1. (202̄3) C5 Hf1 W4 surface (P6₃/mmc): r2SCAN surface energy 3.4 J/m²
2. (112̄2) In1 Sn2 V9 surface (P3̄c1): PBEsol surface energy 2.2 J/m²
3. (101̄0) In1 Mo3 S3 surface (P6₃/m): r2SCAN+rVV10 surface energy 0.3 J/m²
4. (121) Al4 Mn1 N5 surface (I4̄): r2SCAN surface energy 2.1 J/m²
5. (110) O6 Pd2 Ti1 surface (P4₂/mnm): r2SCAN surface energy 1.2 J/m²
6. (105) Fe8 Nb3 Zr1 surface (I4̄2d): r2SCAN surface energy 2.7 J/m²
7. (110) praseodymium trihydride surface (Pmmn): r2SCAN surface energy 0.7 J/m²
8. (401̄) Cl1 Mo1 O2 surface (Cm): r2SCAN+rVV10 surface energy 0.1 J/m²
9. (100) ordered Sn₀.₁₂₅Ge₀.₈₇₅P₂ surface (Pm): r2SCAN surface energy 0.0 J/m²
10. (213) Cu1 Li1 N4 P2 surface (I4̄): r2SCAN (remark: may be polar) surface energy 2.0 J/m²
11. Si3N4 (P-3m1), (0001) surface: r2SCAN surface energy 0.0 J/m²; vs expt.: Si3N4 (phase not stated): mean surface energy 1.8 J/m² (clean powder)
12. (011) As4 Mo1 Nb2 Ti1 surface (Pm): r2SCAN surface energy 1.4 J/m²
13. (131) As3 Au1 Th4 surface (Cmcm): r2SCAN+rVV10 surface energy 1.2 J/m²
14. (111) Ca1 Cu4 Mg1 surface (F4̄3m): r2SCAN surface energy 1.1 J/m²
15. CsScO2 (I-42d), (100) surface: r2SCAN+rVV10 surface energy 1.1 J/m²
16. (130) aluminum phosphate surface (I4̄): r2SCAN surface energy 0.5 J/m²